Calculated properties

According to DD-PBE0 on HSE06 geometries, the Ca$_{Al}$-F$_{O}$ associate in alpha-Al$_{2}$O$_{3}$ (charge +1, spin 1/2, about C1 symmetry, nucleus: Al with 6 O at 1.83 to 1.98 Å, 3.28 Å from the atom with the most spin) has a quadrupole coupling constant C$_{Q}$(²⁷Al) of 3.43 MHz and a spin-up minus spin-down electron count in the atom's Voronoi cell of -0.002 electrons.

At the binary-encounter-Bethe (BEB) theory on G0W0 levels//ωB97X-D3(BJ) level, gaseous Ru(allyl)2(CO) (name: bis(allyl)(carbonyl)ruthenium) (remark: not checked against measurements) shows a Maxwellian electron-impact ionization rate coefficient at T$_{e}$ = 2 eV of 1.2e-15 m³/s, a Maxwellian electron-impact ionization rate coefficient at T$_{e}$ = 3 eV of 7.8e-15 m³/s, a Maxwellian electron-impact ionization rate coefficient at T$_{e}$ = 5 eV of 4.2e-14 m³/s and a Maxwellian electron-impact ionization rate coefficient at T$_{e}$ = 10 eV of 2e-13 m³/s.

According to RPBE//rev-vdW-DF2, the reaction Ru(Me-amd)2(CO)2* → Ru(Me-amd)(CO)2* + Me-amd* on Al-terminated RuAl(100) precovered with 1.9 Me-amd per nm² (1.61 nm² cell, Me-amd: N,N'-dimethylacetamidinate) (remark: DFT didn't follow the whole path; the reactant is unbound in this method, so this means little) has a forward barrier E$_{a}$,fwd, referenced to the adsorbed reactant of 0.36 eV.

According to r²SCAN with semicore states, an O atom (bonded to 4 In at 2.15 to 2.28 Å) in amorphous In-Ga-Zn-O (In:Ga:Zn = 2:1:3) (defect-free, melt-quenched sample 3) (remark: such values missed their lab check; a learned potential made the glass) has a nuclear quadrupole coupling constant C_Q of ¹⁷O of 0.92 MHz.

At the LAK with a full core hole on r²SCAN geometries level, an O atom (neighbours Ga at 1.83 Å (which has 4 O), Ga at 1.85 Å (4 O), Ga at 2.01 Å (5 O)) in non-crystalline Ga$_{2}$O$_{3}$ (quenched sample no. 8, free of defects, convolved with a 1 eV broadening function, energies calibrated on the observed peak of ZnO) (remark: such values missed their lab check; a learned potential made the glass) shows an O K-edge XANES onset energy at σ = 0.25 Mb of 533.01 eV, a normalized first moment of the O K-edge XAS spectrum over 528–548 eV of 538.91 eV, a photon energy of the 1st of 2 absorption maxima at the oxygen K edge of 534.8 eV and an O K-edge XAS peak position (peak 2 of 2) of 538.6 eV.

At the HSE06 level, the V$_{Ge}$-H$_{i}$ associate in Ge (at the measured lattice, charge 0, spin 1/2, about Cs symmetry, nucleus: Ge with 4 Ge at 2.45 Å, 4.14 Å from the atom with the most spin) (remark: probably depends on the cell's size; sensitive to the k-mesh; rough, as it's sensitive to the k-mesh; the isotropic part lacks core polarization) shows an isotropic hyperfine coupling A$_{iso}$ of the ⁷³Ge nucleus of -6.49 MHz and an anisotropic ⁷³Ge hyperfine coupling constant b (A∥ = a + 2b) of -2.08 MHz.

At the r²SCAN ΔSCF level, the Ca$_{Al}$-V$_{N}$ associate in AlN (charge 0, atom: Al with 3 N at 1.85 to 1.90 Å, 1.9 Å from the defect) (remark: such values missed their lab check, which had only other elements) shows a ΔE$_{B}$(Al 2p) relative to the perfect crystal of 0.08 eV, an Al 2p BE shift due to initial-state effects, relative to the perfect lattice of 0.54 eV and a ΔE$_{B}$(Al 2p) due to final-state effects (vs. the pristine host) of -0.46 eV.

According to RPBE//r²SCAN+rVV10, the reaction GaH2* + F* + SiH4(g) → GaH3* + SiH3F(g) at a top Ga atom (originally bonded to 5 F) on five-coordinate site of GaF$_{3}$(01$\bar{1}$2) (in-plane supercell area: 2.01 nm2) (remark: not checked against measurements; a state may be metastable) has a reaction energy of the ligand's uptake of -0.14 eV.

At the LAK ΔSCF on r²SCAN geometries level, an In atom (with a share of the trapped electrons; neighbours O at 2.14, 2.18, 2.30 and 2.32 Å; nearest metal Ga at 2.61 Å; 1.52 Å from the defect) at an O vacancy with one H 2.6 Å away (charge -1; as H on metal; the missing O was bonded to 1 In, 1 Ga and 1 Zn; the metals nearest to the vacant site are In at 1.5 Å, Ga at 1.6 Å, Ga at 2.6 Å, Ga at 3.5 Å and Ga at 3.6 Å) in amorphous InGaZnO4 (remark: not checked against measurements; a learned potential made the glass; the structure isn't a minimum in HSE06; metals trap two of the electrons, and in HSE06 such forms are almost never as stable as charge +1; without the cell's charged background, about 0.2 eV higher per unit of positive charge) shows a core-electron binding energy shift ΔCEBE of In 3d from the In mean in the defect-free film of -0.45 eV.

At the ωB97X-D3(BJ) level, gas-phase silyl group transfer between Al(CH$_{3}$)$_{3}$ and Si$_{2}$Cl$_{6}$ producing Al(SiCl$_{3}$)(CH$_{3}$)$_{2}$ and SiCl$_{3}$CH$_{3}$ shows a ΔS‡ (298 K, 1 bar, singlet path, vs. separated reactants) of -204.1 J/(mol K) and a zero-point vibrational energy contribution to the enthalpy of activation from separated reactants along the singlet path of 9.0 kJ/mol.

At the r2SCAN level, GaAs (space group F-43m) doped with 3.4×10²⁰ cm⁻³ Sc occupying 1.56% of the Ga sublattice (periodic neutral impurities, r2SCAN lattice of the undoped host) shows a mean linear eigenstrain of the cell of 0.141 % and a (Δa/a)/N$_{dopant}$ of 4.11 Å3.

According to rev-vdW-DF2, the reaction NiCp(NO)* → Ni(NO)* + (Cp)* on Ni/Si-terminated NiSi(111) precovered with 4.3 I per nm² (1.16 nm² cell) (remark: this method missed its lab check on clean surfaces' barriers; the layer rearranges into a higher form than its reference, and a lower one may exist; the saddle has no imaginary mode on a rigid slab; DFT didn't follow the whole path; the saddle is mainly another motion than the bond's breaking; further bonds break past the saddle) has a forward barrier E$_{a}$,fwd, referenced to the adsorbed reactant of 1.64 eV.

At the HSE06 on r²SCAN geometries level, an O atom (bonded to 1 Ga and 2 Zn; 3.59 Å from the defect) at an O vacancy holding one H (charge -1; as H on metal; the missing O was bonded to 1 Ga and 3 Zn; nearest metals Zn at 1.8 Å, Zn at 1.9 Å, Zn at 1.9 Å, Ga at 2.3 Å and Zn at 3.2 Å) in a-Ga-Zn-O (cation ratio Ga:Zn = 1:2) (remark: such values missed their lab check; a learned potential made the glass; metals trap two of the electrons, and in HSE06 such forms are almost never as stable as charge +1; the sign means little, as η is near 1) shows a nuclear quadrupole coupling constant C_Q of ¹⁷O of 3.87 MHz.

At the HSE06 ΔSCF on r²SCAN+rVV10 geometries level, a surface O atom (bonded to 2 Hf, and to Ta of the adsorbate; 0.1 Å above the adsorbate-free surface's top heavy atom) beside intact adsorbed TaCl5 on bare monoclinic HfO2(-111) (coverage 0.76 per nm²) (remark: its lab check passed, but had no case like this) shows a binding energy E$_{b}$ of the oxygen 1s level with respect to the vacuum level of the surface without adsorbates (calibrated to one measured line) of 536.01 eV and a ΔBE(O 1s) vs. the substrate peak of 0.52 eV.

At the r²SCAN with a full core hole level, an O atom (neighbours Ga at 1.89 Å (which has 5 O), Ga at 1.90 Å (4 O), Zn at 1.95 Å (4 O), Zn at 2.32 Å (5 O)) in amorphous In-Ga-Zn-O (In:Ga:Zn = 1:3:2) (quenched sample no. 6, free of defects, convolved with a 1 eV broadening function, energies calibrated on the observed peak of ZnO) (remark: such values missed their lab check; a learned potential made the glass) shows an O K-edge XANES onset energy at σ = 0.25 Mb of 532.91 eV, a normalized first moment of the O K-edge XAS spectrum over 528–548 eV of 538.61 eV and an energy of the absorption maximum in the single-peaked O K-edge spectrum of 535.5 eV.

At the r²SCAN + defect scattering theory level, the C$_{i}$-V$_{Al}$ associate in cubic Al$_{2}$La (space group No. 227) (remark: not checked against measurements; probably only metastable against splitting into two defects) shows a specific residual resistivity (dilute limit) of 48.9 μΩ cm per at.%.